First-principles data

When the etch step (*O)3Si(OH) + HCl(g) → (*O)2SiCl(OH) + *OH (HCl breaking the Si-O back bond) on a-SiO₂ with a free-OH surface coverage of 1.4 groups/nm² (scission of the 1.66 Å bond at the Si with starting Si-O bonds of 1.62, 1.64, 1.64 and 1.66 Å, in-plane cell area 1.45 nm²) is calculated with r2SCAN+rVV10 (remark: one patch of a glass that a learned potential made; one site of one small amorphous model; other bonds change too; the surface is metastable, as it has a lower form), the final-state length of the newly formed Si–Cl bond is 2.05 angstrom and the final-state length of the newly formed O–H bond is 0.96 angstrom.

When the etch step (*N)2SiF2 + HCl(g) → (*N)SiClF2 + *NH (HCl breaking the Si-N back bond; once the site has reacted with 1 HF; the site also has a dative bond to *NH) on amorphous Si3N4 with 4.3 NH2 and 4.3 NH per nm² (at the Si that starts bonded to F at 1.64, F at 1.68, N at 1.86, N at 1.96 and N at 1.97 Å, whose 1.86 Å bond breaks, 1.16 nm² cell) is calculated with r2SCAN+rVV10 (remark: its edge-sharing tetrahedra may be unusually reactive; one patch of a glass that a learned potential made; one site of one small amorphous model; other bonds change too; the surface is metastable, as it has a lower form), the final-state length of the newly formed Si–Cl bond is 2.03 angstrom and the final-state length of the newly formed N–H bond is 1.02 angstrom.

We ran r2SCAN+rVV10 on the etch step (*Si)2(*SiCl)SiCl + Cl(g) → (*Si)(*SiCl)SiCl2 + *Si• (Cl• breaking the Si-Si back bond) on Si(100)-(2×1) slab fully Cl-capped at the dimers, one Cl per dimer atom (A = 1.18 nm² per surface cell) (remark: its electronic state is in doubt; other bonds change too) and found that its product-state length of the new Si-Cl bond is 2.08 angstrom.

When the etch step (*Si)GeCl3 → *SiCl + GeCl2(g) (GeCl2 leaving; once the site has reacted with 2 HCl) on (2×1)-reconstructed Si₀.₅Ge₀.₅(100) surface with each dimer atom terminated by one chlorine atom (cleaving the 2.16 and 2.45 Å bonds of the Ge initially bound to Cl (2.15, 2.16, 2.16 Å) and Si (2.45 Å), 1.22 nm² slab cell) is calculated with r2SCAN+rVV10 (remark: includes the strain of a crowded layer; may include the relief of strain in an etched pit; one random arrangement of the alloy), the final-state length of the newly formed Si–Cl bond is 2.09 angstrom.